Relaxed structures from a DFT study of a Si vacancy near the interface of Al2O3 on Si(001)

They can include metastable forms and reference structures, such as a clean host or a free molecule. Learned potentials proposed many of the starting structures, and made any amorphous part.

A periodic cell (Al54H4O93Si103, charge -2), relaxed in r2SCAN:
254
Lattice="10.8885 0 0 0 10.8885 0 0.0498 0.3116 31.9149" pbc="T T T"
O 4.041 7.135 0.118
Si 8.312 2.547 0.466
Si 2.835 3.206 0.49
Si 5.119 5.977 0.535
Si 6.008 10.453 0.496
Si 7.795 8.863 0.638
Si 10.729 0.469 0.693
Si 2.97 8.225 0.756
Si 9.479 4.46 1.25
Si 1.266 6.871 1.689
Si 6.863 1.366 1.837
Si 1.505 1.714 1.798
Si 6.814 7.091 1.8
Si 9.562 9.738 1.914
Si 4.15 4.396 1.981
Si 4.285 9.719 1.953
Si 0.037 3.176 2.941
Si 8.313 5.705 2.954
Si 2.87 0.292 3.142
Si 5.58 2.924 3.132
Si 0.181 8.366 3.124
Si 2.724 5.796 3.216
Si 8.267 0.23 3.32
Si 5.57 8.385 3.338
Si 6.977 4.338 4.423
Si 4.195 1.627 4.545
Si 9.667 1.738 4.456
Si 1.409 4.353 4.503
Si 9.622 7.051 4.457
Si 1.465 9.809 4.486
Si 4.15 7.037 4.607
Si 6.93 9.739 4.668
Si 0.117 0.316 5.826
Si 5.53 0.25 5.94
Si 2.786 2.981 5.868
Si 8.28 3.006 5.871
Si 0.065 5.698 5.88
Si 5.582 5.663 5.853
Si 2.801 8.446 5.904
Si 8.306 8.36 5.938
Si 4.189 4.324 7.216
Si 9.665 9.805 7.217
Si 1.456 1.61 7.265
Si 6.919 1.628 7.259
Si 9.62 4.342 7.276
Si 6.908 7.011 7.277
Si 1.443 7.063 7.25
Si 4.161 9.768 7.294
Si 2.794 0.232 8.644
Si 8.286 0.238 8.608
Si 0.083 2.958 8.634
Si 5.526 2.976 8.61
Si 2.832 5.686 8.594
Si 0.1 8.438 8.612
Si 5.536 8.387 8.631
Si 8.261 5.673 8.658
Si 4.173 1.597 9.968
Si 9.617 1.588 10.027
Si 1.464 4.323 9.968
Si 6.891 4.308 10.007
Si 4.181 7.019 10.009
Si 9.621 7.081 9.978
Si 1.439 9.757 10.03
Si 6.922 9.754 9.976
Si 5.565 0.254 11.31
Si 2.797 2.928 11.334
Si 0.094 5.701 11.307
Si 0.07 0.213 11.421
Si 8.214 2.929 11.388
Si 5.574 5.681 11.392
Si 2.803 8.37 11.369
Si 8.258 8.396 11.386
Si 4.227 9.76 12.631
Si 4.21 4.244 12.665
Si 9.585 4.364 12.654
Si 1.426 7.003 12.739
Si 1.447 1.589 12.759
Si 6.867 1.553 12.798
Si 6.945 7.032 12.807
Si 9.565 9.75 12.811
Si 2.895 0.173 14.029
Si 10.874 3.001 14.015
Si 2.857 5.579 13.977
Si 0.031 8.337 14.132
Si 5.564 8.478 14.068
Si 8.179 0.204 14.24
Si 5.49 2.92 14.153
Si 8.309 5.626 14.191
Si 4.192 7.021 15.238
Si 1.474 4.24 15.333
Si 1.488 9.724 15.339
Si 9.528 1.708 15.492
Si 6.881 4.238 15.534
Si 4.126 1.535 15.559
Si 9.632 6.997 15.647
Si 6.795 9.737 15.694
Si 0.493 0.648 16.375
Si 2.169 2.336 16.567
Si 5.725 5.946 16.632
Si 2.71 8.176 16.603
Si 0.543 5.846 16.727
Si 8.005 8.145 17
Si 5.606 0.471 17.098
Si 7.992 2.744 17.06
O 1.597 7.058 17.119
O 6.877 6.962 17.264
O 6.981 1.412 17.521
H 0.175 0.359 17.806
H 4.942 5.398 17.76
O 3.61 8.724 17.816
O 2.137 2.388 18.235
O 0.45 5.073 18.168
O 8.548 8.772 18.377
O 8.356 3.329 18.5
O 5.195 0.398 18.741
Al 1.583 0.855 19.275
Al 0.972 3.639 19.267
O 1.455 10.032 19.29
Al 7.015 0.864 19.434
Al 3.733 8.232 19.467
O 8.772 0.577 19.619
O 0.315 2.036 19.721
O 2.405 4.657 19.686
O 5.425 7.564 19.653
O 5.31 4.699 19.846
Al 1.114 6.052 19.763
O 7.897 5.553 19.904
Al 8.639 9.584 19.948
O 2.23 7.465 19.995
Al 6.232 6.091 20.117
O 10.667 7.221 20.105
Al 7.704 3.724 20.192
O 6.595 2.292 20.327
O 6.906 10.115 20.301
Al 4.404 0.214 20.437
Al 0.841 8.776 20.376
O 2.852 1.05 20.515
O 0.086 4.725 20.507
Al 3.834 4.404 20.637
Al 9.819 1.531 20.674
O 4.271 9.397 20.686
Al 9.144 6.534 20.755
O 10.152 9.605 20.831
Al 6.009 8.699 20.976
O 8.081 8.042 21.104
O 9.092 3.068 21.222
O 4.097 2.989 21.664
O 5.263 0.696 21.912
O 6.121 6.547 21.852
Al 2.666 1.963 22.042
O 10.549 0.863 22.104
Al 5.837 2.475 22.104
O 6.939 4.01 22.097
O 3.405 5.482 22.062
O 1.348 9.157 22.15
O 1.461 3.266 22.21
Al 10.51 4.333 22.17
O 9.086 5.609 22.296
Al 10.587 9.953 22.556
O 6.193 9.091 22.74
Al 4.67 6.413 22.817
O 7.38 1.623 22.933
Al 8.172 8.362 22.92
Al 6.671 10.888 22.924
Al 8.332 3.081 23.031
Al 2.166 4.653 23.035
O 0.71 5.602 23.073
Al 7.223 5.514 23.17
O 9.968 8.232 23.217
O 2.026 0.975 23.33
O 3.963 7.895 23.301
O 8.34 10.143 23.253
Al 2.402 8.691 23.448
O 10.081 3.094 23.514
Al 0.285 1.636 23.664
O 5.307 2.704 23.984
O 5.476 5.492 24.042
Al 10.866 6.927 24.023
O 7.62 7.099 24.034
Al 4.954 9.149 24.29
O 10.688 10.744 24.289
O 7.961 4.294 24.383
O 2.939 4.017 24.453
O 5.769 10.777 24.517
O 1.434 7.802 24.647
O 3.213 9.811 24.575
Al 4.702 4.144 24.768
Al 9.06 10.432 24.87
Al 2.151 0.372 25.082
Al 5.071 1.372 25.081
O 0.97 1.926 25.404
O 10.238 6.093 25.429
O 3.431 1.491 25.584
Al 8.858 5.026 25.682
Al 7.343 7.632 25.744
O 5.63 8.224 25.68
O 8.49 9.016 25.74
Al 2.244 3.069 25.929
O 8.524 0.619 26.154
Al 1.858 8.286 26.335
O 1.432 10.095 26.447
O 4.454 4.339 26.524
O 5.816 1.969 26.577
O 1.746 4.842 26.552
O 7.73 6.061 26.553
O 9.868 4.213 26.929
O 3.354 7.329 26.851
Al 0.247 5.614 27.083
Al 7.311 1.327 27.163
Al 3.249 5.56 27.169
O 0.64 7.415 27.298
Al 8.193 9.689 27.426
Al 5.078 8.027 27.452
O 2.807 2.729 27.627
Al 4.651 2.805 27.701
O 7.218 8.229 27.695
Al 0.403 10.792 27.761
O 9.908 9.657 27.998
O 7.923 2.615 28.135
Al 9.646 2.918 28.052
O 7.018 10.842 28.204
O 5.616 6.514 28.337
Al 7.558 6.549 28.3
O 10.556 1.433 28.351
O 4.64 9.382 28.383
Al 10.55 8.067 28.645
O 4.412 1.303 28.838
Al 2.666 1.567 28.936
O 3.242 5.23 28.943
O 9.275 6.931 28.941
O 1.786 10.925 28.933
O 5.521 3.738 28.965
O 0.437 5.33 28.985
Al 5.409 10.712 29.135
O 7.886 5.11 29.339
Al 7.19 3.532 29.5
Al 4.945 5.355 29.471
O 9.876 3.436 29.719
Al 1.801 4.512 29.782
O 1.602 2.656 29.898
Al 9.666 5.325 29.914
O 0.602 8.559 29.94
Al 10.832 1.995 30.178
Al 1.429 9.938 30.4
O 5.736 10.862 30.832
O 0.379 0.388 31.039
O 7.445 2.914 31.061
O 5.543 5.566 31.057
H 8.264 8.812 31.163
O 2.147 4.638 31.474
O 2.64 9.635 31.532
H 3.806 2.65 31.591
O 9.821 5.44 31.686
O 9.765 1.95 31.879

A periodic cell (Al54H4O93Si103, charge -2), relaxed in r2SCAN:
254
Lattice="10.8885 0 0 0 10.8885 0 0.0498 0.3116 31.9149" pbc="T T T"
O 4.157 7.085 0.096
Si 6.075 10.395 0.486
Si 2.69 3.159 0.585
Si 5.213 5.909 0.563
Si 3.133 8.252 0.643
Si 7.83 8.754 0.647
Si 10.833 0.425 0.681
Si 8.548 2.572 0.668
Si 0.285 5.133 0.684
Si 1.431 6.983 1.735
Si 6.891 1.335 1.802
Si 6.979 6.902 1.835
Si 1.435 1.684 1.899
Si 9.55 9.747 1.892
Si 4.117 4.371 1.964
Si 4.374 9.667 1.968
Si 10.113 3.713 2.445
Si 2.872 0.232 3.091
Si 5.544 2.865 3.108
Si 0.073 8.333 3.131
Si 8.432 5.465 3.16
Si 8.218 0.185 3.334
Si 2.703 5.693 3.285
Si 5.633 8.243 3.322
Si 9.573 1.832 4.309
Si 1.164 4.262 4.334
Si 1.44 9.781 4.44
Si 4.136 1.59 4.524
Si 6.871 4.285 4.495
Si 9.582 7.007 4.543
Si 4.116 7.018 4.601
Si 6.884 9.687 4.659
Si 0.047 0.357 5.696
Si 2.66 2.982 5.755
Si 5.482 0.222 5.919
Si 8.207 2.941 5.879
Si 5.488 5.63 5.882
Si 0.072 5.661 5.886
Si 2.753 8.429 5.891
Si 8.259 8.357 5.961
Si 1.401 1.588 7.193
Si 4.078 4.275 7.184
Si 9.57 4.311 7.246
Si 9.637 9.83 7.172
Si 6.86 1.584 7.269
Si 1.411 7.042 7.255
Si 6.858 6.981 7.275
Si 4.118 9.746 7.278
Si 2.738 0.221 8.604
Si 8.249 0.215 8.603
Si 0.037 2.925 8.597
Si 5.453 2.949 8.585
Si 8.221 5.641 8.64
Si 2.785 5.658 8.595
Si 0.061 8.443 8.581
Si 5.493 8.365 8.624
Si 4.116 1.574 9.95
Si 9.58 7.07 9.948
Si 9.579 1.57 10.014
Si 1.409 4.293 9.952
Si 6.838 4.282 9.982
Si 4.143 6.992 10.001
Si 1.397 9.748 10.01
Si 6.885 9.729 9.967
Si 5.522 0.236 11.29
Si 2.75 2.908 11.323
Si 0.047 5.685 11.287
Si 2.763 8.355 11.348
Si 0.033 0.199 11.412
Si 8.171 2.912 11.369
Si 5.541 5.659 11.382
Si 8.223 8.374 11.374
Si 9.541 4.349 12.64
Si 4.191 9.74 12.616
Si 4.172 4.223 12.65
Si 1.388 6.985 12.72
Si 6.83 1.533 12.782
Si 1.41 1.573 12.755
Si 6.914 7.011 12.799
Si 9.532 9.73 12.8
Si 2.865 0.154 14.02
Si 10.84 2.992 14.005
Si 2.823 5.566 13.961
Si 5.458 2.904 14.141
Si 10.89 8.32 14.124
Si 5.533 8.463 14.055
Si 8.148 0.19 14.227
Si 8.277 5.61 14.187
Si 4.163 7.004 15.226
Si 1.443 4.228 15.323
Si 1.461 9.707 15.335
Si 4.104 1.514 15.548
Si 9.501 1.694 15.481
Si 6.848 4.222 15.528
Si 9.607 6.978 15.646
Si 6.771 9.72 15.685
Si 0.468 0.637 16.37
Si 2.15 2.323 16.552
Si 5.697 5.934 16.627
Si 2.692 8.163 16.598
Si 0.527 5.835 16.727
Si 7.972 2.735 17.049
Si 7.981 8.13 16.997
Si 5.591 0.457 17.092
O 1.579 7.049 17.124
O 6.85 6.947 17.265
O 6.969 1.397 17.517
H 0.157 0.356 17.804
H 4.91 5.395 17.756
O 3.602 8.707 17.808
O 2.136 2.379 18.223
O 0.452 5.063 18.174
O 8.527 8.761 18.374
O 8.337 3.319 18.491
O 5.191 0.387 18.74
Al 1.589 0.853 19.269
Al 0.986 3.63 19.259
O 1.461 10.029 19.289
Al 7.018 0.861 19.423
Al 3.733 8.231 19.463
O 8.776 0.572 19.615
O 0.323 2.033 19.719
O 2.422 4.646 19.684
O 5.425 7.562 19.658
O 5.328 4.69 19.85
Al 1.125 6.044 19.761
O 7.907 5.548 19.902
Al 8.641 9.58 19.942
O 2.236 7.46 20
Al 6.243 6.09 20.11
O 10.676 7.213 20.103
Al 7.699 3.717 20.185
O 6.595 2.28 20.33
O 6.909 10.117 20.306
Al 4.411 0.215 20.435
Al 0.845 8.773 20.373
O 2.86 1.053 20.511
O 0.113 4.712 20.516
Al 3.849 4.397 20.639
Al 9.826 1.527 20.668
Al 9.152 6.53 20.75
O 4.272 9.398 20.683
O 10.154 9.602 20.831
Al 6.007 8.701 20.974
O 8.09 8.039 21.101
O 9.095 3.062 21.216
O 4.108 2.987 21.677
O 5.259 0.695 21.922
O 6.135 6.538 21.851
Al 2.685 1.948 22.047
O 10.574 0.865 22.095
Al 5.847 2.473 22.11
O 6.947 4.006 22.093
O 3.419 5.472 22.067
O 1.357 9.164 22.144
O 1.476 3.244 22.246
Al 10.527 4.33 22.175
O 9.105 5.608 22.293
Al 10.595 9.962 22.556
O 6.2 9.093 22.738
Al 4.684 6.406 22.817
O 7.388 1.619 22.93
Al 8.195 8.367 22.909
Al 6.678 10.887 22.916
Al 8.343 3.076 23.021
Al 2.193 4.638 23.051
O 0.733 5.588 23.078
Al 7.237 5.515 23.159
O 9.987 8.235 23.216
O 2.052 0.955 23.335
O 3.982 7.896 23.283
O 8.349 10.146 23.251
Al 2.424 8.693 23.427
O 10.09 3.088 23.514
Al 0.309 1.639 23.661
O 5.343 2.715 24.012
Al 10.891 6.928 24.006
O 7.639 7.106 24.018
O 5.495 5.502 24.053
Al 4.973 9.149 24.281
O 10.68 10.763 24.289
O 7.972 4.294 24.369
O 2.982 4.016 24.471
O 5.79 10.777 24.523
O 1.467 7.791 24.624
O 3.235 9.793 24.583
Al 4.74 4.156 24.802
Al 9.05 10.47 24.873
Al 2.192 0.373 25.081
Al 5.122 1.379 25.108
O 1.012 1.927 25.408
O 10.256 6.085 25.41
O 3.474 1.482 25.6
Al 8.867 5.025 25.664
Al 7.344 7.638 25.715
O 5.633 8.217 25.673
O 8.469 9.048 25.741
Al 2.292 3.061 25.938
O 8.55 0.677 26.159
Al 1.911 8.293 26.301
O 1.456 10.097 26.421
O 7.722 6.06 26.513
O 5.865 1.98 26.611
O 4.498 4.345 26.573
O 1.79 4.833 26.555
O 9.862 4.211 26.922
O 3.381 7.309 26.875
Al 0.279 5.624 27.025
Al 7.354 1.339 27.22
Al 3.272 5.546 27.228
O 0.684 7.427 27.243
Al 8.201 9.666 27.437
Al 5.099 8.012 27.454
O 2.857 2.737 27.646
Al 4.71 2.805 27.748
O 7.205 8.215 27.693
Al 0.423 10.811 27.722
O 9.932 9.668 27.973
Al 9.668 2.92 28.06
O 7.04 10.821 28.207
O 7.958 2.573 28.28
O 5.618 6.482 28.344
Al 7.568 6.535 28.254
O 10.588 1.441 28.35
O 4.654 9.368 28.381
Al 10.598 8.079 28.58
O 9.324 6.926 28.78
O 4.443 1.292 28.865
Al 2.698 1.558 28.933
O 0.502 5.34 28.892
O 1.815 10.923 28.887
O 5.598 3.705 29.04
O 3.256 5.188 29.047
Al 5.431 10.688 29.138
O 7.94 5.132 29.31
Al 4.992 5.322 29.503
Al 7.273 3.563 29.649
O 9.972 3.474 29.705
Al 1.756 4.474 29.779
Al 9.729 5.369 29.764
O 1.637 2.652 29.917
O 0.638 8.525 29.903
Al 10.851 1.972 30.186
Al 1.48 9.91 30.341
O 5.807 10.839 30.822
O 0.433 0.338 31
O 5.615 5.5 31.077
H 8.299 8.712 31.167
O 7.7 3.248 31.278
H 3.612 3.058 31.354
O 10.145 5.714 31.431
O 2.784 9.571 31.363
O 1.66 4.627 31.653
O 9.854 1.914 31.843

A periodic cell (Al54H4O93Si103, charge -1, net moment 1 μB), relaxed in r2SCAN:
254
Lattice="10.8885 0 0 0 10.8885 0 0.0498 0.3116 31.9149" pbc="T T T"
O 9.718 1.709 0.007
O 3.985 7.078 0.11
Si 8.232 2.502 0.391
Si 2.834 3.2 0.465
Si 5.109 5.951 0.528
Si 5.939 10.408 0.478
Si 7.766 8.865 0.605
Si 10.714 0.503 0.699
Si 2.912 8.163 0.711
Si 10.232 5.142 1.389
Si 6.792 1.336 1.831
Si 1.522 1.71 1.788
Si 1.201 6.828 1.822
Si 6.822 7.077 1.77
Si 9.524 9.762 1.887
Si 4.146 4.374 1.973
Si 4.222 9.655 1.958
Si 0.102 3.21 2.938
Si 8.399 5.758 2.922
Si 2.869 0.288 3.139
Si 5.582 2.929 3.139
Si 0.09 8.403 3.175
Si 8.249 0.253 3.304
Si 2.737 5.721 3.272
Si 5.58 8.368 3.323
Si 9.666 1.768 4.422
Si 7.026 4.351 4.376
Si 4.198 1.623 4.548
Si 9.581 7.075 4.527
Si 1.472 9.811 4.484
Si 1.41 4.326 4.573
Si 4.152 7.047 4.602
Si 6.918 9.752 4.658
Si 0.105 0.324 5.802
Si 5.595 5.655 5.823
Si 5.526 0.252 5.943
Si 2.802 2.959 5.902
Si 8.286 3.016 5.86
Si 0.059 5.708 5.904
Si 2.798 8.444 5.909
Si 8.274 8.393 5.973
Si 4.208 4.325 7.215
Si 9.659 9.827 7.223
Si 1.447 1.594 7.269
Si 6.922 1.634 7.252
Si 9.613 4.343 7.284
Si 6.886 7.013 7.279
Si 1.444 7.067 7.263
Si 4.157 9.77 7.297
Si 8.283 0.252 8.616
Si 0.079 2.953 8.635
Si 5.533 2.977 8.613
Si 2.841 5.685 8.593
Si 0.096 8.448 8.612
Si 5.524 8.387 8.639
Si 2.787 0.226 8.65
Si 8.249 5.677 8.656
Si 4.171 1.598 9.964
Si 9.614 1.592 10.037
Si 1.467 4.319 9.962
Si 6.889 4.31 10.013
Si 4.176 7.019 10.018
Si 9.615 7.085 9.973
Si 1.434 9.756 10.039
Si 6.919 9.756 9.975
Si 5.56 0.253 11.308
Si 2.795 2.927 11.333
Si 0.09 5.7 11.299
Si 0.065 0.213 11.427
Si 8.211 2.932 11.394
Si 5.571 5.68 11.397
Si 2.796 8.367 11.375
Si 8.254 8.398 11.385
Si 4.223 9.759 12.632
Si 4.206 4.241 12.666
Si 9.584 4.367 12.654
Si 1.419 6.998 12.739
Si 1.446 1.589 12.76
Si 6.862 1.551 12.799
Si 6.943 7.032 12.809
Si 9.561 9.748 12.813
Si 2.892 0.171 14.031
Si 10.872 3.001 14.015
Si 2.85 5.575 13.977
Si 0.026 8.333 14.132
Si 5.56 8.477 14.068
Si 8.173 0.202 14.24
Si 5.484 2.917 14.155
Si 8.306 5.626 14.192
Si 4.188 7.018 15.235
Si 1.471 4.236 15.335
Si 1.485 9.72 15.338
Si 9.524 1.706 15.489
Si 6.878 4.235 15.533
Si 4.123 1.53 15.561
Si 9.629 6.994 15.65
Si 6.792 9.734 15.695
Si 0.485 0.642 16.375
Si 2.164 2.329 16.568
Si 5.72 5.941 16.631
Si 2.708 8.172 16.602
Si 0.54 5.842 16.728
Si 8 8.14 17.002
Si 5.604 0.467 17.101
Si 7.989 2.74 17.061
O 1.595 7.055 17.114
O 6.872 6.957 17.259
O 6.979 1.408 17.517
H 0.162 0.35 17.803
H 4.937 5.391 17.757
O 3.614 8.718 17.811
O 2.136 2.381 18.233
O 0.449 5.069 18.168
O 8.542 8.77 18.376
O 8.356 3.325 18.498
O 5.197 0.39 18.742
Al 1.585 0.852 19.277
Al 0.969 3.635 19.269
O 1.458 10.028 19.283
Al 7.016 0.858 19.438
Al 3.737 8.228 19.465
O 8.773 0.572 19.617
O 5.429 7.562 19.65
O 0.316 2.031 19.721
O 2.404 4.652 19.686
O 5.313 4.696 19.844
Al 1.117 6.049 19.763
O 7.899 5.547 19.903
Al 8.641 9.579 19.95
O 2.233 7.462 19.991
Al 6.235 6.087 20.115
O 10.67 7.218 20.102
Al 7.704 3.72 20.192
O 6.597 2.288 20.329
O 6.909 10.113 20.31
Al 4.404 0.208 20.441
Al 0.845 8.772 20.37
O 2.853 1.045 20.518
O 0.084 4.724 20.508
Al 3.836 4.401 20.634
Al 9.819 1.526 20.673
O 4.272 9.391 20.687
Al 9.149 6.527 20.752
O 10.157 9.603 20.828
Al 6.01 8.693 20.978
O 8.085 8.037 21.103
O 9.093 3.063 21.224
O 4.096 2.987 21.663
O 5.262 0.692 21.916
O 6.123 6.545 21.852
Al 2.666 1.962 22.041
O 10.55 0.859 22.104
Al 5.837 2.471 22.102
O 6.94 4.005 22.099
O 3.405 5.479 22.061
O 1.354 9.153 22.148
O 1.456 3.262 22.212
Al 10.508 4.328 22.17
O 9.086 5.606 22.297
Al 10.595 9.95 22.551
O 6.193 9.085 22.743
Al 4.671 6.41 22.815
O 7.379 1.619 22.94
Al 8.175 8.354 22.918
Al 6.673 10.883 22.923
Al 8.332 3.077 23.032
Al 2.165 4.652 23.031
O 0.708 5.599 23.077
Al 7.225 5.51 23.167
O 9.972 8.234 23.216
O 2.029 0.977 23.334
O 3.965 7.889 23.308
O 8.338 10.135 23.259
Al 2.407 8.69 23.447
O 10.08 3.09 23.519
Al 0.285 1.635 23.661
O 5.302 2.7 23.981
O 5.476 5.49 24.043
Al 10.87 6.931 24.02
O 7.626 7.092 24.036
Al 4.961 9.142 24.289
O 10.695 10.739 24.29
O 7.963 4.294 24.386
O 2.933 4.016 24.453
O 5.771 10.771 24.521
O 3.217 9.808 24.58
O 1.437 7.803 24.651
Al 4.698 4.142 24.76
Al 9.072 10.405 24.866
Al 2.154 0.371 25.077
Al 5.065 1.366 25.071
O 0.964 1.92 25.411
O 10.24 6.113 25.435
O 3.429 1.493 25.593
Al 8.862 5.036 25.676
Al 7.354 7.625 25.743
O 5.643 8.222 25.684
O 8.515 8.99 25.745
Al 2.236 3.07 25.922
O 8.529 0.565 26.181
Al 1.868 8.29 26.332
O 1.44 10.098 26.448
O 4.449 4.334 26.521
O 5.812 1.958 26.57
O 1.745 4.848 26.553
O 7.736 6.059 26.568
O 9.881 4.233 26.927
O 3.362 7.325 26.851
Al 0.252 5.63 27.075
Al 7.309 1.32 27.15
Al 3.249 5.558 27.161
O 0.655 7.428 27.32
Al 5.084 8.025 27.446
Al 8.201 9.704 27.413
O 2.789 2.733 27.629
Al 4.639 2.797 27.679
O 7.231 8.239 27.709
Al 0.397 10.805 27.734
Al 9.658 2.929 28.028
O 9.916 9.665 28.011
O 7.936 2.637 28.076
O 7.016 10.854 28.218
O 10.569 1.45 28.341
O 5.629 6.519 28.348
Al 7.566 6.556 28.311
O 4.629 9.377 28.373
Al 10.547 8.073 28.655
O 4.4 1.301 28.828
Al 2.658 1.56 28.925
O 5.524 3.732 28.938
O 3.248 5.229 28.945
O 1.761 10.92 28.944
O 0.445 5.327 28.991
O 9.284 6.922 28.955
Al 5.399 10.711 29.11
Al 7.195 3.524 29.444
O 7.885 5.114 29.382
Al 4.955 5.344 29.454
O 9.866 3.437 29.711
Al 1.811 4.513 29.776
O 1.612 2.657 29.912
Al 9.685 5.322 29.918
O 0.541 8.544 30.005
Al 10.838 2.01 30.155
Al 1.37 9.944 30.398
O 5.666 10.833 30.826
O 0.339 0.412 31.042
O 7.419 2.774 30.959
O 5.524 5.532 31.058
H 8.245 8.83 31.131
H 3.816 2.682 31.546
O 2.117 4.651 31.49
O 2.57 9.602 31.544
O 9.919 5.406 31.706
